Computed values

Calculations on ZrTaPd4 (Cmmm) with r²SCAN yield a Ta quadrupolar coupling magnitude of 159 MHz and a highest nuclear quadrupole resonance frequency of tantalum of 31.7 MHz.
Calculations on MnAu4Sn (P4/mmm) with r²SCAN yield a density of states at the Fermi level with spin-orbit coupling of 0.30 per eV per atom.
With r²SCAN, we obtain for SrCa2Mg9 (R-3m) a lightness (L*) of 88, a CIE a* of 0.00, a b* value of 0.00 and a C* value in CIELAB color space of 0.00.
Calculations on Y2CuSn2 (C2/m) with r²SCAN yield a mean Bader basin volume V_Bader of Y of 17.8 Å3, a mean Bader basin volume V_Bader of Cu of 19.0 Å3 and a mean Bader basin volume V_Bader of Sn of 32.2 Å3.
With r²SCAN, we obtain for Na4NdPu3S8 (R-3m) a Pu site magnetic moment without 4f moments of 4.74 μB.
With r²SCAN shifted to the HSE06 gap, we obtain for Gd2(CN2)NI (Cmmm) a long-wavelength refractive index of 2.33, an optical dielectric constant of 5.43, a refractive index at a wavelength of 589 nm of 2.43, a birefringence in the long-wavelength limit of 0.148, a Δn at 589 nm of 0.157 and an optical absorption edge at 1 μm⁻¹ (direct transitions only) of 3.34 eV.
With r²SCAN+rVV10, we obtain for kagome CsTi3Bi5 a n(Cs 5p) per atom summed over filled states of 6.0, a centre of gravity of the occupied Cs 5p states with respect to the Fermi energy of -9.62 eV, a n(Ti 3d) per atom summed over filled states of 3.0, a centre of gravity of the occupied Ti 3d states with respect to the Fermi energy of -1.28 eV, a n(Bi 6s) per atom summed over filled states of 1.8 and a centre of gravity of the occupied Bi 6s states with respect to the Fermi energy of -10.90 eV.
Calculations on IrSbSe (Pca2_1) with r²SCAN + spin-orbit coupling yield a spin-splitting energy ΔE (VB) of 52 meV, a magnitude of the conduction-band spin splitting of 11 meV and a spin-splitting strength α in the conduction band of 0.25 eV Å.
Calculations on Zn2ICl3 (Pmm2) with HSE yield a computed Eg of 2.81 eV.
With r²SCAN, we obtain for SrRuO3 (Cmcm) a spacing between the uppermost valence band and the next one of like spin of 0.00 eV.
Calculations on GeO2 (C2) with r²SCAN yield an energy separation between the two highest valence bands of 0.01 eV.
Calculations on Ce5NdN6 (C2/m) with r²SCAN yield a dNN(Ce–N) of 2.50 Å and a dNN(Nd–N) of 2.59 Å.
With r²SCAN+rVV10, we obtain for (NH4)2NbOF5 (C2/c) a dNN(N–H) of 1.02 Å, a dNN(H–F) of 1.73 Å, a dNN(Nb–O) of 1.75 Å and a dNN(Nb–F) of 1.93 Å.
With r²SCAN, we obtain for Hf5Zn3 (P4/mmm) a G of 58.8 GPa, a Young's modulus of 152 GPa, a Poisson's ratio σ of 0.29, a density of 11.9 g/cc, a hydrostatic bulk modulus of 120 GPa and a universal anisotropy index A^U of 1.7.
With r²SCAN, we obtain for NaLiLa2S4 (Imma) a volume of 24.9 Å³ per atom.
Calculations on Ca2GaGe2 (P4/mbm) with r²SCAN yield a resistivity–mean free path product along the worst axis of 22.9 ×10⁻¹⁶ Ω m².